First-principles data

A neutral vacancy on the B sublattice (site 1 of 3) in monoclinic AlBN2 in Cm (36-atom supercell, referenced to the pure elements) was studied in PBE+D3(BJ), where its formation energy equals 7.00 eV.